When tetragonal Mg2Rh3V (No. 123) is calculated with DFT (r2SCAN), the V_zz at the Mg nucleus is 0.06 ×10²¹ V/m², the Mg quadrupolar asymmetry parameter η_Q is 0.00, the modulus of the magnesium nuclear quadrupole coupling e²Qq/h is 0.273 MHz, the highest nuclear quadrupole resonance frequency of magnesium is 0.082 MHz, the V_zz at the V nucleus is 1.87 ×10²¹ V/m² and the V quadrupolar asymmetry parameter η_Q is 0.00.

When monoclinic HfRb2S6Y2 (No. 12) is calculated with r2SCAN+rVV10, the V_zz at the Hf nucleus is -1.61 ×10²¹ V/m², the Hf quadrupolar asymmetry parameter η_Q is 0.05, the modulus of the hafnium nuclear quadrupole coupling e²Qq/h is 131 MHz and the highest nuclear quadrupole resonance frequency of hafnium is 28.1 MHz.

When monoclinic AcRbS4V (No. 11) is calculated with r2SCAN+rVV10, the V_zz at the Rb nucleus is 1.54 ×10²¹ V/m², the Rb quadrupolar asymmetry parameter η_Q is 0.12, the modulus of the rubidium nuclear quadrupole coupling e²Qq/h is 4.96 MHz, the highest nuclear quadrupole resonance frequency of rubidium is 2.49 MHz, the V_zz at the Ac nucleus is 18.7 ×10²¹ V/m² and the Ac quadrupolar asymmetry parameter η_Q is 0.54.

We ran DFT (r2SCAN) on Sc8CoCu2 (C2/m) and found that its V_zz at the Co nucleus is -2.73 ×10²¹ V/m², its Co quadrupolar asymmetry parameter η_Q is 0.61, its modulus of the cobalt nuclear quadrupole coupling e²Qq/h is 27.7 MHz, its highest nuclear quadrupole resonance frequency of cobalt is 5.69 MHz, its V_zz at the Cu nucleus is -4.06 ×10²¹ V/m² and its Cu quadrupolar asymmetry parameter η_Q is 0.43.

We ran DFT (r2SCAN) on protoenstatite (MgO3Si) and found that its V_zz at the Si nucleus is -4.04 ×10²¹ V/m² and its Si quadrupolar asymmetry parameter η_Q is 0.43.

We ran r2SCAN+rVV10 on CsRbGa2Br8 (R-3) and found that its V_zz at the Cs nucleus is -4.30 ×10²¹ V/m², its Cs quadrupolar asymmetry parameter η_Q is 0.00, its modulus of the cesium nuclear quadrupole coupling e²Qq/h is 0.357 MHz, its highest nuclear quadrupole resonance frequency of cesium is 0.076 MHz, its V_zz at the Rb nucleus is 0.167 ×10²¹ V/m² and its Rb quadrupolar asymmetry parameter η_Q is 0.00.

We ran DFT (r2SCAN) on monoclinic Ga5Ni2Sc4 (No. 10) and found that its V_zz at the Ni nucleus is 6.88 ×10²¹ V/m², its Ni quadrupolar asymmetry parameter η_Q is 0.37, its modulus of the nickel nuclear quadrupole coupling e²Qq/h is 26.9 MHz and its highest nuclear quadrupole resonance frequency of nickel is 13.8 MHz.

When rhombohedral Ni2RhSc4Zn (No. 166) is calculated with DFT (r2SCAN), the V_zz at the Ni nucleus is -0.29 ×10²¹ V/m², the Ni quadrupolar asymmetry parameter η_Q is 0.00, the modulus of the nickel nuclear quadrupole coupling e²Qq/h is 1.12 MHz, the highest nuclear quadrupole resonance frequency of nickel is 0.559 MHz, the V_zz at the Rh nucleus is 0.31 ×10²¹ V/m² and the Rh quadrupolar asymmetry parameter η_Q is 0.00.